DFT results

Within strained cells' levels (r2SCAN, without spin-orbit coupling), Sn5SeS4 (Ama2) (temperature: 600, bands: hse06, carriers: holes, doping: 19) is found to have a deformation potential constant for holes of 4.6 eV.

Within anisotropic Eliashberg theory in r2SCAN, AuRa (No. 62) is found to have a Tc (anisotropic Eliashberg, r2SCAN) of 0.0 K.

AlGaZn (No. 156) was studied in DFT-PBEsol, where its average volume per atom equals 15.9 Å3/atom.

Within DFT-r2SCAN, Ni10Ge2SbO16 (R-3m) is found to have a magnetic moment per atom of 0.26 μB per atom.

Rh7Y8 (No. 221) was studied in DFT-r2SCAN, where its magnetic moment per atom equals 0.00 μB per atom.

Within DFT-r2SCAN, ZnGeS2 (P3m1) is found to have an incompressibility of 54 GPa.

Within Boltzmann equation in PET-MAD, on a structure that the potential relaxed and DFT didn't, AgLiSiP2 (No. 24) (temperature: 300) is found to have a mean LTC at 300 K (phonon Boltzmann equation, machine-learned force field) of 1.92 W/(m·K), a lattice thermal conductivity along the most conductive direction at 300 K from the Boltzmann transport equation with a machine-learned potential of 2.33 W/(m·K), a smallest eigenvalue of κ_lat (ML potential, phonon BTE, T = 300 K) of 1.66 W/(m·K), an anisotropy factor κ_lat(max)/κ_lat(min) at T = 300 K from the BTE with MLIP force constants of 1.41, an average isotopically pure lattice thermal conductivity at 300 K (BTE, machine-learning potential) of 1.95 W/(m·K) and a mode-averaged relative phonon linewidth ⟨Γ/ω⟩ (MLFF + BTE, 300 K) of 3.50 %.

TaCu2Gd2LaSrO10 (No. 2) was studied in r2SCAN+U, where its average volume per atom equals 12.8 Å3/atom.

ZnCuGePN4 (No. 82) was studied in DFT-HSE06, where its HSE06 Fermi surface complexity factor for electrons equals 1, its smallest principal electron effective mass (HSE06) equals 0.33 m₀, its HSE06 electron effective mass along the heaviest direction equals 0.34 m₀, its min[E_CB2(k) − E_CB1(k)] for k near the CBM (HSE06) equals 0.56 eV, its assured electron Fermi-surface complexity factor Nv*K* at the HSE06 level equals 1 and its assured electron density-of-states effective mass (HSE06) equals 0.33 m₀.

The (10-13) surface of TiSi15C16 (P3m1) was studied in DFT-r2SCAN (remark: may be polar), where its surface energy σ equals 3.20 J/m2.

Within PBEsol+DMFT at 600 K with a fixed double counting, Mn2Co4AlSn (R-3m) (double counting: fixed, bands: pbesol, kelvin: 600) is found to have a resistivity change with the assumed scattering rate scaled by 0.1 of 14 %, a paramagnetic PF (DMFT, 600 K) of 0.3 μW/(cm K²) and a κe(600 K) from paramagnetic DMFT of 8.6 W/(m·K).

FeMnGe2 (No. 4) was studied in DFT-r2SCAN, where its incompressibility equals 95 GPa.

Within DFT-r2SCAN, VPdB5P6O26 (No. 3) is found to have a magnetic moment per atom of 0.00 μB per atom.

the Ga8Cu2Sr (103) surface (No. 139) was studied in DFT-r2SCAN, where its surface energy σ equals 0.90 J/m2.

Within the Bethe-Salpeter equation for an X-ray absorption spectrum (on r2SCAN's bands), SF7B (No. 196) (element: S) is found to have a Bethe–Salpeter S 1s photoabsorption cross section at the lowest-energy peak of 1.55 Mb.

The (0001) surface of ScSb3Te6 (R-3m) was studied in r2SCAN+rVV10, where its ionization energy equals 5.35 eV.

Within DFT-r2SCAN, the Al2Pd2O7 (100) surface (No. 12) is found to have a surface energy σ of 0.57 J/m2.

Ga5Al5BiSb7As2 (P1) was studied in r2SCAN, on the structure from r2SCAN, where its ion-clamped dielectric constant from the r2SCAN meta-GGA equals 12.53.

Within DFT-HSE06, VSm3O7 (No. 14) (remark: 4f levels left out) is found to have a theoretical smallest valence-to-conduction band separation at the same k-point of 3.63 eV.

Within DFT-r2SCAN, Ta5Fe6GeSb4 (P1) is found to have a formation enthalpy of -0.09 eV atom⁻¹.

Within r2SCAN+rVV10, from the Fermi surface, Y4N3Br (No. 156) is found to have a mean intraband plasma frequency of 2.68 eV.

Within DFT-r2SCAN, ZnNi3N (No. 63) is found to have a product λ⟨ω²⟩ of EPC constant and mean square phonon frequency in r2SCAN, with any SOC correction of 276 meV² and an ω_log (r2SCAN, with any SOC correction) of 23.2 meV.

ZnBe3Te4 (Pmn21) was studied in DFT-r2SCAN, where its theoretical smallest valence-to-conduction band separation at the same k-point equals 2.42 eV.

Within DFT-r2SCAN, NiBe2O3 (No. 36) is found to have an incompressibility of 198 GPa.